Computed values

[PBEsol] MgLuIn₃Ga₃ intermetallic (space group P4̄m2), neutral Mg-on-Ga antisite (Mg_{Ga}) (next to 2 Ga, 6 In, 2 Lu and 2 Mg), 32-atom cell, from the pure elements (remark: doubtful): energy of formation = -0.15 eV
[HSE06@PBE] Ca2SeTe (space group R3m): calculated VBM–CBM gap = 3.23 eV
[PBE0@PBE] GeSi₃O₈ (space group Cmmm), neutral O vacancy (V_{O}) (site 3 of 3), 24-atom cell: calculated maximum bandgap in the neighbourhood of the Fermi energy = 4.383 eV, calculated E_gap (HOMO-LUMO) = 4.383 eV
[rSCAN] Al₃PAs₂ (space group I4̄m2), neutral Li in an interstitial position (Liᵢ), 30-atom cell: calculated maximum bandgap in the neighbourhood of the Fermi energy = 1.722 eV, calculated E_gap (HOMO-LUMO) = 0.000 eV
[MACE-MPA-0 (machine-learned potential)] InGaBi₂ intermetallic (space group P3m1): arithmetic mean of the Voigt and Reuss shear moduli = 11.58 GPa, VRH-averaged elastic modulus E = 31.20 GPa, C11 = 48.46 GPa, C12 = 27.38 GPa, C13 = 23.59 GPa, C33 = 60.73 GPa
[PET-OMAD-S (machine-learned potential)] Si₅CGe₄ (space group I4̄m2): bulk modulus B = 92 GPa
[PBEsol] MgZnO2 (space group R-3m), (11-20) surface, 9.0 Å film: avg. NN distance r_NN = 2.038 Å, z_max − z_min of the slab's atomic positions = 7.441 Å, min. internuclear distance = 1.993 Å
[PBEsol] tantalum titanium boride TaTiB₄ (space group P6/mmm): lattice parameter along the a axis = 3.057 Å, lattice parameter c = 6.450 Å
[MEAM (force field)] B2 LiMg (space group Pm3̄m): arithmetic mean of the Voigt and Reuss shear moduli = 14.36 GPa, VRH-averaged elastic modulus E = 35.04 GPa, Poisson's ratio (Voigt–Reuss–Hill average) = 0.220, v_L (polycrystal) = 5.524 km/s, aggregate shear-wave velocity V_S = 3.308 km/s, elastic-constant Debye temperature T_D = 403.0 K
[PBE] Cu2InAlSe4 (space group I-4): lattice parameter along the a axis = 5.761 Å, lattice parameter c = 11.49 Å
[PBEsol] MgHfSi2O7 (space group C2), Ga substituting for Si, 1 in 6 (remark: doubtful: it includes the strain energy of another functional's geometry): substitution energy = 5.24 eV
[PBE] Sn5Ge3Si2 (space group R3m), Al substituting for Sn (next to 3 Ge and 1 Sn), 20% Al (remark: doubtful): density of electronic states g(E) within roughly 0.4 eV on either side of the Fermi level = 0.225 states/eV per atom
[LDA] NbMn intermetallic, (010) surface slab, about 11 Å thick ({110} on the underlying cubic axes), with V for the outermost Mn: work function = 4.49 eV
[PBEsol] calcium silicide CaSi, (001) surface slab, about 10 Å thick, with Ba for the outermost Ca: avg. NN distance r_NN = 2.736 Å, vertical height h between the lowest and highest atoms = 8.979 Å, substituent–host NN distance in the slab = 3.201 Å
[PBEsol] indium aluminum arsenide InAl₂As₃ (space group P3m1): calculated maximum bandgap in the neighbourhood of the Fermi energy = 0.794 eV, calculated E_gap (HOMO-LUMO) = 0.794 eV
[PET-OMat-S+D3(BJ) (machine-learned potential)] Zn₆S₄SeTe (space group P3m1), neutral S self-interstitial (Sᵢ), 36-atom cell, from the pure elements: energy of formation = 1.38 eV